{"formula": "Tl2HfBr5Cl", "sg": "No. 107", "xc": "r²SCAN+rVV10", "energy of formation [eV per atom]": -1.43}
{"formula": "Rb2NaAlP2", "sg": "Ibam", "xc": "r²SCAN+rVV10", "energy of formation [eV per atom]": -0.69}
{"formula": "Sc3AuZn2", "sg": "P-3m1", "xc": "DFT-r2SCAN", "energy of formation [eV per atom]": -0.56}
{"formula": "SrAg2Ge2", "sg": "I4/mmm", "xc": "DFT-r2SCAN", "energy of formation [eV per atom]": -0.36}